DFT results

the surface reaction CH3CH2OH_ads → CH3CHOH_ads + H_ads on Rh(111) with 9.9 × 10¹⁴ cm⁻² of preadsorbed CO (1.01 nm² cell) was studied in optB88-vdW//rev-vdW-DF2 (remark: the same calculation in rev-vdW-DF2 missed its lab check on clean surfaces' barriers; the barrier may be too high, as the path starts above the reactants' lowest state; the barrier may be too low, as DFT didn't follow the whole path), where its activation barrier relative to the adsorbed reactant equals 0.63 eV.